| formula | symmetry | method | remark | volume scaling exponent of the magnetic moment | hydrostatic bulk modulus [GPa] |
|---|---|---|---|---|---|
| Y$_{3}$Ni$_{2}$ | Cmmm, no. 65 | DFT (r2SCAN) | - | 1.36 | 64.2 |
| Ti$_{5}$In | Cmmm, no. 65 | DFT (r2SCAN) | - | 1.50 | 108 |
| CaLaCo4Ge4 | P4/mmm | DFT (r2SCAN) | - | 2.98 | 95.1 |
| MnRu$_{2}$Ir$_{5}$ | I4/mmm, no. 139 | DFT (r2SCAN) | - | 1.39 | 316 |
| Ba$_{2}$LaZn | P4mm, no. 99 | DFT (r2SCAN) | - | 0.36 | 17.4 |
| FeRhP6 | C2/m | DFT (r2SCAN) | - | 5.30 | 139 |
| Ba$_{3}$FeSb$_{2}$O$_{6}$ | C2/m, no. 12 | r²SCAN+U | - | 0.71 | 76.7 |
| WFeIr6 | P4/mmm | DFT (r2SCAN) | - | 0.48 | 340 |
| 6H-Ba$_{3}$SmIr$_{2}$O$_{9}$ | - | DFT (r2SCAN) | 4f moments left out | 0.52 | 131 |
| CrFe$_{2}$GaN | C2/m, no. 12 | DFT (r2SCAN) | - | 1.27 | 138 |
| TaCoRuGa | F$\bar{4}$3m, no. 216 | DFT (r2SCAN) | - | 1.41 | 229 |
| Ta$_{3}$MoS$_{6}$ | P6$_{3}$22, no. 182 | DFT (r2SCAN) | - | 1.40 | 117 |
| Ca3Ni8Zn | R3m | DFT (r2SCAN) | - | 2.28 | 112 |
| Ba$_{2}$FeHfO$_{6}$ | Fm$\bar{3}$m, no. 225 | r²SCAN+U | - | 0.42 | 153 |
| Mn3Fe | Immm | DFT (r2SCAN) | - | 1.22 | 95.2 |
| Ce$_{6}$Mg$_{23}$Si | Fm$\bar{3}$m, no. 225 | DFT (r2SCAN) | - | 0.20 | 38.8 |